First-principles data

Ti4B3C [Cm] / GGA-PBEsol / E_f: -0.85 eV/atom
Mg3HgS3Se [Cm] / PET-MAD-S 1.6 (machine-learned potential) / E_f: -1.27 eV/atom
Ti5W [P-1] / SevenNet-l3i5 (machine-learned potential) / E_f: -0.04 eV/atom
tetragonal Ag-Cu compound Ag2Cu [P4/mmm, tetragonal] / optB86b-vdW (remark: doubtful: it includes the strain energy of another functional's geometry) / E_f: 0.06 eV/atom
Sc2HfN3 [Immm] / PET-OMAD-S (machine-learned potential) / E_f: -2.13 eV/atom
tetragonal SrMg3S4 (strontium magnesium sulfide) [P4/mmm, tetragonal] / SCAN / E_f: -1.75 eV/atom
hexagonal RbKLiP (rubidium potassium lithium phosphide) [P6_3mc, hexagonal] / GGA-PBEsol / E_f: -0.31 eV/atom
rhombohedral Y-Zr-Co-Al compound YZr3Co6Al2 [R3m, rhombohedral] / PET-OMat-S (machine-learned potential) / E_f: -0.40 eV/atom